Calculated properties

## fluorinated (-111) surface of monoclinic HfO2 with 18.3 F atoms per nm², surface Hf atom (bonded to 3 O and 4 F, and to N of the adsorbate; 2.0 Å below the adsorbate-free surface's top heavy atom) beside intact adsorbed HNMe2, areal coverage of 0.76 per square nanometer
r2SCAN ΔSCF on r2SCAN+rVV10 geometries results
remark: its lab check passed, but had no case like this; the surface is metastable, as it has a lower form; a bond of the surface opens; less sure for a transition metal in a compound
Hf 4f7/2 CLS relative to the substrate component: 0.97 eV
initial-state term of ΔEB(Hf 4f7/2) relative to the substrate line: 0.81 eV
screening component of the substrate-referenced hafnium 4f7/2 binding-energy shift: 0.16 eV